DFT results

| Formula | Case | Functional | Remark | Bader charge of Si (ground state) [e] | Bader charge of Si (with the core hole, counting its charge) [e] |
|---|---|---|---|---|---|
| (101) surface of α-cristobalite SiO<sub>2</sub> bearing 2.4 trimethylsiloxy and 2.4 OH groups per square nanometer | surface Si atom (bonded to O and 2 C, and to O of the adsorbate; 1.4 Å below the adsorbate-free surface's top heavy atom) beside reacted RuO4 (turned into CH3O4Ru (with CH3 from the slab, on Si)), surface concentration Γ = 0.61 nm⁻² | r²SCAN on r²SCAN+rVV10 geometries | one of several forms of this termination; other products may be lower | 2.99 | 2.56 |